First-principles data

| crystal | space group | case | theory | result |
|---|---|---|---|---|
| NaTaSe3 (sodium tantalum selenide) | No. 161 | - | LDA | lowest zone-center optical phonon frequency (negative if imaginary) 37.32 cm-1 |
| Hf-Co compound HfCo2 | No. 227 | pressure: 9 GPa | PBE | lowest zone-center optical phonon frequency (negative if imaginary) 106.4 cm-1 |
| 3R-CoAgO2 | - | - | PBE | lowest zone-center optical phonon frequency (negative if imaginary) -51.55 cm-1 |
| ordered Sc0.6Ga0.4N | No. 12 | lattice fixed to that of Sc3Al2N5 | PBE | lowest zone-center optical phonon frequency (negative if imaginary) 121.6 cm-1; orientationally averaged electronic relative permittivity εr,∞ 9.461 |
| CuGaO2 (copper gallium oxide) | No. 194 | lattice fixed to that of CuInO2 | PET-OMAD-S (machine-learned potential) | lowest zone-center optical phonon frequency (negative if imaginary) 43.19 cm-1 |
| CuLaNCl | No. 160 | - | PBE | lowest zone-center optical phonon frequency (negative if imaginary) 90.74 cm-1 |
| GaIn3N3As | No. 156 | (11-20) in-plane biaxial strain of +2% | r2SCAN | lowest zone-center optical phonon frequency (negative if imaginary) 39.65 cm-1 |
| ordered Mg0.5Zn0.5Se | No. 166 | ε_[0001] = +2%, uniaxial | PBE | lowest zone-center optical phonon frequency (negative if imaginary) 34.29 cm-1 |
| La2Na2O3Se | No. 44 | - | MACE-MPA-0 (machine-learned potential) | lowest zone-center optical phonon frequency (negative if imaginary) 56.80 cm-1 |
| ordered W0.5Mo0.5O3 | No. 99 | pressure: 6 GPa | PBE | lowest zone-center optical phonon frequency (negative if imaginary) -641.6 cm-1 |
| cubic CsPbF3 | Pm-3m | +2% biaxial strain in the (001) plane | WC | lowest zone-center optical phonon frequency (negative if imaginary) -48.56 cm-1 |
| SnGeS2 | P4/mmm | - | PBEsol | lowest zone-center optical phonon frequency (negative if imaginary) -154.5 cm-1 |